First-principles data

At the r2SCAN ΔSCF on r2SCAN+rVV10 geometries level, a surface Hf atom (bonded to 3 O and 4 F, and to O of the adsorbate; 2.7 Å below the adsorbate-free surface's top heavy atom) beside intact adsorbed N2O on HfO2 (amorphous, 6.7 surface F per nm²) (coverage 0.84 per nm²) (remark: its lab check passed, but had no case like this; one small patch, and a learned potential made the glass; the surface is metastable, as it has a lower form; its calibration, in a metal, may not carry over; less sure for a transition metal in a compound) shows a binding energy E_b of the hafnium 4f7/2 level with respect to the vacuum level of the surface without adsorbates (calibrated to one measured line) of 22.82 eV.